| Compound | Symmetry | System | Method | Remark | Average electron effective mass [m_0] | experimental value |
|---|---|---|---|---|---|---|
| B3Sb2As | P3m1, No. 156 | - | TASK | - | 0.29 | - |
| In2Hf2O7 | C2/m, No. 12 | at the lattice parameters of Ga2Hf2O7 | r²SCAN+rVV10 | - | 0.40 | - |
| ordered GeS0.5Se0.5 | Pmn2_1, No. 31 | (010) biaxial strain, ε∥ = +1.6%, ε⊥ = 0 | LDA | doubtful: it relaxed to a cell whose proportions differ from the given one's by over 8% | 0.20 | - |
| CIAs | Pmmn, No. 59 | - | r²SCAN+D3(BJ) | - | 0.70 | - |
| Mg3S2Se | R3m | - | HSE06 | - | 0.25 | - |
| Sn2BiNbO6 | R3, No. 146 | +4.5% uniaxial deformation along [11-20], cell otherwise fixed | r²SCAN+rVV10 | doubtful | 1.73 | - |
| Ba2Sr4N3H3 | C2/m, No. 12 | biaxially strained by +1.5% in the (010) plane | vdW-DF2 | - | 0.59 | - |
| Cs4TaV3N8 | P-4m2, No. 115 | at the lattice parameters of Cs4TaNb3N8 | PBEsol | - | 0.28 | - |
| Ta4Fe2NiPdSn4 | I-4, No. 82 | - | HSE06 | - | 0.74 | - |
| ScAgS2 | P3m1, No. 156 | - | r²SCAN | - | 0.93 | - |
| Ag2CdSiS2Se2 | C2, No. 5 | +1.6% uniaxial deformation along [010], cell otherwise fixed | HSE06 | - | 0.18 | - |
| Rb2LiCrI6 | P-3m1 | - | MS0 | doubtful | 1.06 | - |
| SnPbCd2Br4I4 | P-1 | - | HSE06 | - | 0.36 | - |
| HgSe | P3_221, No. 154 | uniaxial [1-100] strain of +0.8% | HSE06 | doubtful: two programs disagree under PBEsol | 0.52 | unstrained HgSe (F-43m): electron mass = 0.03 m_e (density-of-states) |
| AgF2H | R-3m, No. 166 | biaxially strained by -1% in the (0001) plane | rSCAN | - | 0.56 | - |
| Li6PO5Br | F-43m, No. 216 | biaxially strained by +0.5% in the (001) plane | r²SCAN | - | 0.56 | - |
| Ge3Si | C2/m | - | r²SCAN | doubtful | 0.23 | - |
| ordered Mg0.2Zn0.8Se0.4Te0.6 | R3m, No. 160 | +2% uniaxial deformation along [11-20], cell otherwise fixed | PBEsol | - | 0.09 | - |
| C18H12N4 | P-1 | +1.5% biaxial strain in the (001) plane | r²SCAN+D3(BJ) | - | 1.38 | - |
| Ga2ScAlO6 | C2/m, No. 12 | at the lattice parameters of Lu2ScAlO6 | SCAN | - | 0.32 | - |
| GeMgSe2 | Cmc2_1, No. 36 | - | TM | doubtful: the gap is so narrow that the bands may be inverted | 0.14 | - |
| ordered K0.5Na0.5SrCl3 | R3, No. 146 | biaxially strained by -1.6% in the (10-10) plane | LDA | - | 0.41 | - |
| NaAg2PCl6 | R3 | - | rev-vdW-DF2 | - | 1.34 | - |
| GaAl5As4Sb2 | P3m1 | - | MS0 | doubtful: the gap is so narrow that the bands may be inverted | 0.11 | - |